Simulation summary

According to r2SCAN with spin–orbit coupling, tetragonal ruthenium sesquisilicide in P-4c2 (remark: The undoped crystal's own electrons and holes change the coefficient by 10 μV/K or more up to 10¹⁸ per cm³ at 600 K and up to 10¹⁹ at 900 K, and the second set's often at heavier doping and lower temperature too. Those values hang on the gap, and on giving electrons and holes the same relaxation time. HSE06 gives these bands a gap of 0.87 eV) has an intrinsic electrical conductivity in the a direction divided by the relaxation time at 300 K of 6.3e-05 ×10¹⁸ per Ω m s, an intrinsic electrical conductivity in the a direction divided by the relaxation time at 600 K of 0.026 ×10¹⁸ per Ω m s, an intrinsic electrical conductivity in the a direction divided by the relaxation time at 900 K of 0.27 ×10¹⁸ per Ω m s, a ratio of c-axis electrical conductivity to relaxation time at 300 K without doping of 0.00013 ×10¹⁸ per Ω m s, a ratio of c-axis electrical conductivity to relaxation time at 600 K without doping of 0.053 ×10¹⁸ per Ω m s and a ratio of c-axis electrical conductivity to relaxation time at 900 K without doping of 0.47 ×10¹⁸ per Ω m s.

According to r2SCAN with spin–orbit coupling, BaMgSi in Pnma (remark: The undoped crystal's own electrons and holes change the coefficient by 10 μV/K or more up to 10¹⁸ per cm³ at 300 K, up to 10¹⁹ at 600 K and up to 10²⁰ at 900 K, and the second set's often at heavier doping and lower temperature too. Those values hang on the gap, and on giving electrons and holes the same relaxation time. r2SCAN usually makes a gap too narrow. HSE06 gives these bands a gap of 0.37 eV) has an intrinsic electrical conductivity in the a direction divided by the relaxation time at 300 K of 0.017 ×10¹⁸ per Ω m s, an intrinsic electrical conductivity in the a direction divided by the relaxation time at 600 K of 0.60 ×10¹⁸ per Ω m s, an intrinsic electrical conductivity in the a direction divided by the relaxation time at 900 K of 2.5 ×10¹⁸ per Ω m s, a b-axis electrical conductivity per relaxation time σ/τ of the undoped material at 300 K of 0.022 ×10¹⁸ per Ω m s, a b-axis electrical conductivity per relaxation time σ/τ of the undoped material at 600 K of 0.88 ×10¹⁸ per Ω m s and a b-axis electrical conductivity per relaxation time σ/τ of the undoped material at 900 K of 3.7 ×10¹⁸ per Ω m s.

According to HSE06 with spin–orbit coupling, KCdSb in P4/nmm has an undoped electrical conductivity over relaxation time at 300 K of 0.16 ×10¹⁸ per Ω m s, an undoped electrical conductivity over relaxation time at 600 K of 1.5 ×10¹⁸ per Ω m s and an undoped electrical conductivity over relaxation time at 900 K of 3.9 ×10¹⁸ per Ω m s.

According to r2SCAN with spin–orbit coupling, SrSnSe2 in Cm (remark: The undoped crystal's own electrons and holes change the coefficient by 10 μV/K or more up to 10¹⁸ per cm³ at 600 K and up to 10¹⁹ at 900 K, and the second set's often at heavier doping and lower temperature too. Those values hang on the gap, and on giving electrons and holes the same relaxation time. r2SCAN usually makes a gap too narrow. HSE06 gives these bands a gap of 0.62 eV) has an undoped electrical conductivity over relaxation time at 300 K of 8.5e-05 ×10¹⁸ per Ω m s, an undoped electrical conductivity over relaxation time at 600 K of 0.030 ×10¹⁸ per Ω m s and an undoped electrical conductivity over relaxation time at 900 K of 0.28 ×10¹⁸ per Ω m s.